At the PBEsol level, orthorhombic NbW2Al6 (C222) shows a cell volume per atom of 15.6 A^3/atom. According to vdW-DF-cx, a sheet of PbFI (-1.5% biaxial strain in its plane) has a lowest zone-center optical phonon frequency (negative if imaginary) of 41.62 cm-1. At the PW91 level, orthorhombic WO3 (Cmcm) shows a calculated direct band gap of 1.639 eV. In experiments on WO3 (P21/c), the smallest direct gap is 3.5 eV (direct optical gap, photoelectrochemical). At the PBEsol level, MgInGa (I-4m2) shows a mass density of 4.867 g/cc, a nearest-neighbor distance averaged over all atoms of 2.853 Å, a unit-cell parameter a of 4.771 Å, a cell length c of 6.260 Å and an In-site bond length averaged over the 6 nearest neighbours of 2.946 Å. At the HSE06 level, a sheet of Sc2Sb2SeS3Te2 (remark: doubtful) shows an IP of 6.48 eV. At the PBE level, cubic NiSi2 (Fm-3m) (+3.6% [001] uniaxial strain, lateral dimensions fixed) shows a lowest zone-center optical phonon frequency (negative if imaginary) of 275.6 cm-1. At the PET-OMAD-S (machine-learned potential) level, L11 PtCu (P = 9 GPa) shows a cell volume per atom of 12.9 A^3/atom. According to RPBE, rhombohedral NaLiNb2O6 (R3) (P = 12 GPa) has an average electron effective mass of 1.87 m_e.